Computed values

At the WC level, the (11-20) surface of YGaSe2 in R-3m (6.0 Å film) shows a VBM depth below vacuum of 3.91 eV.

According to r2SCAN+D3(BJ), the ScSbO$_{4}$ (001) surface in P2$_{1}$/c, no. 14 (5.3 Å thick) has a VBM depth below vacuum of 7.21 eV.